Computed values

optB88-vdW//rev-vdW-DF2 predicts that chain-C6 adsorbed on Si-terminated NiSi2(111) (chain-C6: a chain of bare carbon atoms) (remark: the same calculation in rev-vdW-DF2 missed its lab check; the surface itself rearranges) has a formation energy (against CH4(g) and H2(g)) of 11.76 eV.

ωB97M-V//ωB97X-D3(BJ) predicts that the gas-phase dissociation AlH(NMe3)⁺ → Al(NMe3) + H⁺ (remark: not checked against measurements) has a dissociation energy at 0 K of 10.40 eV.

transition-state theory on r2SCAN+rVV10 with PBEsol's prefactor gives a single adatom of W on Ru(0001) with one quarter of its top-layer sites taken by In (remark: not checked against measurements; the slab's magnetism may be an artefact; the added element's arrangement is assumed) a rate per path of hopping in the easiest direction (25 °C) of 6e-29 s⁻¹, a rate per path of hopping in the easiest direction (100 °C) of 9.1e-21 s⁻¹, a rate per path of hopping in the easiest direction (250 °C) of 1.9e-11 s⁻¹ and a rate per path of hopping in the easiest direction (400 °C) of 2.9e-06 s⁻¹.

HSE06 hybrid DFT gives N substituting for P (N_P) in gallium phosphide GaP (remark: a charge may not be stable) a highest stable charge of 0.00 e and a lowest stable charge of -1 e.

DD-PBE0 predicts that the nitrogen-on-oxygen substitutional defect in Ga₂O₃ (amorphous) (at an O site with original Ga–O bond lengths of 1.83, 1.93 and 1.95 Å) (remark: a learned potential made the glass; not checked against measurements, and a related check on crystals missed; a single hole may be bound too weakly; one site in one model) has an effective correlation energy U of -0.36 eV.

a mean-field microkinetic model on RPBE//rev-vdW-DF2 (worse than guessing on published processes) gives Al₃Ti grown by thermal ALD on Al-terminated Al₃Ti(110) with sequential pulses of TiCl₄ and then Al(CH₃CH(CH₂)CH₃)3 (doses: 10 Pa for 2 s then 100 Pa for 10 s, with 5 s purges) (remark: this model missed its lab check; etching; that may be false, as this functional puts deposition too far uphill; the amount may depend on the film's assumed reach; etching may be this functional's error) a net Al growth per cycle (200 °C) of -9.1 atoms/nm², a net Ti growth per cycle (200 °C) of -3.0 atoms/nm², a net Al growth per cycle (300 °C) of -11 atoms/nm², a net Ti growth per cycle (300 °C) of -3.8 atoms/nm², a net Al growth per cycle (400 °C) of -11 atoms/nm² and a net Ti growth per cycle (400 °C) of -3.8 atoms/nm².

ωB97M-V//ωB97X-D3(BJ) predicts that gaseous TaH4 (name: tantalum tetrahydride) has a change in the cation's energy on relaxing from the neutral's geometry of -0.11 eV and a change in the anion's energy on relaxing from the neutral's geometry of -0.07 eV.

r2SCAN meta-GGA gives an O atom (bonded to 1 In and 3 Zn; 3.10 Å from the defect) at interstitial H (charge -1; as H on metal; nearest metals Zn at 1.6 Å, Zn at 1.8 Å, In at 2.7 Å, In at 2.7 Å and Zn at 3.2 Å) in amorphous-phase InGaZnO₄ (remark: not checked against measurements; a learned potential made the glass; usually not the lowest form at this charge; includes a lasting rearrangement of the glass; without the cell's charged background, about 0.2 eV higher per unit of positive charge; with the core hole its sign may differ) an initial-state O 1s binding-energy shift (relative to its element's mean in the defect-free film) of -0.12 eV and an initial-state O 1s binding-energy shift (relative to the same atom without the defect) of -0.14 eV.

harmonic transition-state theory on rev-vdW-DF2 predicts that cyclo[CH₂CH₂CH₂CH₂CH]* → cyclo[CH₂CH₂CH₂CHCH]* + H* on the Si-terminated (101̄2) surface of NbSi₂ (remark: this method missed its lab check on barriers) has a log10 of the forward rate constant in s⁻¹ (200 °C) of 2.4, a log10 of the forward rate constant in s⁻¹ (300 °C) of 4.2, a log10 of the forward rate constant in s⁻¹ (400 °C) of 5.5 and a log10 of the backward rate constant in s⁻¹ (300 °C, per site at unit coverages) of 5.0.

transition-state theory on r2SCAN+rVV10 gives the reaction [C4H10O3P]* + Ru(chd)(CO)3 → [C4H10O3P]Ru(chd)(CO)2* + CO (Ru(chd)(CO)3 = tricarbonyl(1,3-cyclohexadiene)ruthenium) at a full inhibitor layer of butylphosphonic acid (bound by BuPO3H2 + OH* → PC4H10O3* + H2O; 3.4 per nm²), less one molecule per cell, on amorphous SiO₂ with 4.1 OH/nm² (in-plane cell area 1.45 nm², pressure of the gas 10 Pa) (remark: not checked against measurements; one patch of a glass that a learned potential made; the slab has a lower form; with estimated vibrations) a Arrhenius activation energy of desorption of the gaseous product (250 °C) of 0.17 eV, a log10 of the prefactor of desorption of the gaseous product in s⁻¹ (250 °C) of 13.5 and a log10 of the rate constant of desorption of the gaseous product in s⁻¹ (250 °C) of 11.8.

r2SCAN+rVV10 gives wurtzite GaN with Zr on 6.25% of the cation sites and compensating vacancies on 2.08% of the cation sites (stress-free, one quasi-random Ga44Zr3N48 cell) a mean Born effective charge of Ga (perpendicular to c) of 2.66 e, a mean Born effective charge of Ga (along c) of 2.78 e, a mean Born effective charge of Zr (perpendicular to c) of 3.83 e, a mean Born effective charge of Zr (along c) of 4.33 e, a mean Born effective charge of N (perpendicular to c) of -2.68 e and a mean Born effective charge of N (along c) of -2.82 e.

HSE06 ΔSCF on r2SCAN+rVV10 geometries predicts that a Cl atom (bonded to Hf of the surface) of reacted HCl (split into Cl (on Hf) and H (on O)) on amorphous HfO₂ with 6.7 OH groups/nm² (coverage = 0.84/nm2) (remark: its lab check passed, but had no case like this; one small patch, and a learned potential made the glass; other products may be lower) has a core-level Cl 2p3/2 binding energy (from the vacuum level of the adsorbate-free surface, calibrated to one measured line) of 203.02 eV.